* HgMg5Se4Te2 (space group P3m1): PET-OMat-S (machine-learned potential) bulk modulus 40 GPa
* LaIr2In2 (space group I4/mmm): DFT-PBEsol cell volume per atom 21.6 Å³/atom
* Rh3Ru5 (space group P2/m), at 2 GPa: DFT-PBEsol mean density of states in a window of roughly ±0.2 eV centred on E_F 0.963 states/eV per atom
* SnGeSTe (space group Pm), uniaxial [010] strain of +1.5%: r²SCAN+rVV10 harmonic average of the effective mass of holes over crystal directions 0.248 m_0, strain-induced change in total energy 0.938 meV/atom, uniaxial stress (tension positive) 0.801 GPa
* epsilon-Ni3N, +1% equibiaxial strain in (10-10): HISS mean density of states in a window of roughly ±0.2 eV centred on E_F 0.320 states/eV per atom, strain-induced change in total energy 1.896 meV/atom, half-trace of the in-plane stress tensor (compression negative) 3.208 GPa
* Ag2ZnSnS4 (space group P-42c): MACE-MPA-0 (machine-learned potential) formation enthalpy -0.39 eV atom⁻¹
* LuSe5 (space group Cmcm), -1.5% equibiaxial strain in (010): TM mean density of states in a window of roughly ±0.4 eV centred on E_F 0.422 states/eV per atom
* CaPtO3 (space group Cmcm): TASK (remark: doubtful) harmonic average of the effective mass of holes over crystal directions 2.156 m_0
* RuCo3Ni3 (space group R3m), +0.75% equibiaxial strain in (0001): DFT-PBEsol cell volume per atom 11.1 Å³/atom
* Cs2InCrCl6 (space group Fm-3m): DFT (LDA) (remark: not the ground state) net spin moment 0.30 Bohr magnetons per atom
* RbNaZnTe2 (space group C2/c): mBEEF theoretical band-gap energy 2.51 eV
* HfZr2TiO8 (space group C222), -1.5% equibiaxial strain in (010): MACE-MPA-0 (machine-learned potential) cell volume per atom 13.9 Å³/atom